First-principles data

compound, case, method, remark, transition-state energy referenced to the reactants at infinite separation [eV], energy barrier with respect to the adsorbed state [eV]
amorphous HfO2 with 6.7 OH/nm², "reaction [C6H4N3]* + Hf(NMe2)4 → NMe2* + [C6H4N3]Hf(NMe2)3* (Hf(NMe2)4 = tetrakis(dimethylamido)hafnium) at a full inhibitor layer of benzotriazole (bound by benzotriazole + OH* → C6H4N3* + H2O; 4.2 per nm²), 1.19 nm² cell", ωB97M-V//r2SCAN+rVV10, "not checked against measurements; from a constrained structure, not a true saddle; one patch of a glass that a learned potential made", 1.41, 2.39